## InB₃N₄ (No. 156)
revPBE results
N(E) within ~0.2 eV of EF: 0.143 states/eV per atom

## Mn₂CoFe (No. 123)
DFT (LDA) results
N(E) within ~0.2 eV of EF: 1.127 states/eV per atom
mean Fermi velocity ⟨vF⟩: 2.203 10⁵ m/s
spin polarisation in the vicinity of the Fermi level: 51.65 %
maximum spin magnetic moment on a single atom: 1.899 μ_B

## LaRuFe2O6 (R3)
DFT-PBE results
remark: doubtful
N(E) within ~0.2 eV of EF: 0.523 states/eV per atom
spin polarisation in the vicinity of the Fermi level: -87.99 %
maximum spin magnetic moment on a single atom: 3.378 μ_B

## TaNbAsP (Pmm2), +1.5% biaxial strain in the (001) plane
DFT-PBEsol results
remark: doubtful
N(E) within ~0.2 eV of EF: 0.103 states/eV per atom

## CoAgAl (No. 107), ε_[001] = -0.8%, uniaxial
DFT-PBE results
remark: doubtful
N(E) within ~0.2 eV of EF: 0.489 states/eV per atom

## CoPdSi₂ (No. 4), ε_[010] = +3%, uniaxial
DFT-PBEsol results
N(E) within ~0.2 eV of EF: 0.420 states/eV per atom
strain energy Es: 4.582 meV per atom
σ_uniaxial (tensile > 0): 3.884 GPa

## Pb₅C₄Ge (No. 156), under 3 GPa
r2SCAN+D3(BJ) results
N(E) within ~0.2 eV of EF: 0.216 states/eV per atom

## Hg₂PCl (No. 160)
DFT-PBEsol results
N(E) within ~0.2 eV of EF: 0.155 states/eV per atom
mean Fermi velocity ⟨vF⟩: 3.846 10⁵ m/s

## Ni₃Cu₃In₂ (No. 160), under 3 GPa
TPSS results
N(E) within ~0.2 eV of EF: 0.523 states/eV per atom

## Ni₄SeTe₃ (No. 99)
DFT-PBE results
N(E) within ~0.2 eV of EF: 0.972 states/eV per atom

## VTaSi₂ (No. 65)
DFT-PBE results
remark: doubtful
N(E) within ~0.2 eV of EF: 0.593 states/eV per atom

## BaSi (No. 63)
LAK results
N(E) within ~0.2 eV of EF: 0.211 states/eV per atom
mean Fermi velocity ⟨vF⟩: 3.026 10⁵ m/s

## TaMoCN (R3m)
DFT-PBEsol results
N(E) within ~0.2 eV of EF: 0.350 states/eV per atom
mean Fermi velocity ⟨vF⟩: 5.765 10⁵ m/s

## Cu₂Bi (No. 194), under 6 GPa
MS2 results
N(E) within ~0.2 eV of EF: 0.338 states/eV per atom

## HfTa₂O₆ (No. 164), at the lattice parameters of HfZr₂O₆
DFT-PBEsol results
N(E) within ~0.2 eV of EF: 0.452 states/eV per atom

## Hf₂W (No. 65), ε_[010] = +2.4%, uniaxial
DFT-PBEsol results
N(E) within ~0.2 eV of EF: 1.352 states/eV per atom
strain energy Es: 5.481 meV per atom
σ_uniaxial (tensile > 0): 3.959 GPa